| Crystal | Symmetry | System | Theory | Remark | Result |
|---|---|---|---|---|---|
| ordered Hg$_{0.25}$Mg$_{0.75}$S$_{0.75}$Te$_{0.25}$ | P3m1, no. 156 | - | MACE-MPA-0 (machine-learned potential) | - | atomic volume 26.9 Å³/atom |
| MgMnSe$_{2}$ | P$\bar{4}$m2, no. 115 | +2% biaxial strain in the (001) plane, other dimensions held | HSE06 | - | calculated E$_{g}$ 2.44 eV |
| TaWHf$_{2}$C$_{4}$ | C2/m, no. 12 | - | vdW-DF3-opt1 | doubtful: it includes the strain energy of another functional's geometry | E$_{form}$ -0.74 eV/atom |
| MgCdAgInS4 | Cm | - | PBEsol | - | atomic volume 23.7 Å³/atom |